Computed values

Ba2Ge18Ir18K3Na3Sr4 (space group Cmm2) by r2SCAN -> calculated band gap 0.00 eV
Ag2HfO5Si (space group P21/c) by r2SCAN+rVV10 -> calculated band gap 1.84 eV
InWO3 (space group P-1), no spin by r2SCAN -> calculated band gap 0.20 eV
La3Nb2Ge2 (space group Cmcm) by r2SCAN -> calculated band gap 0.00 eV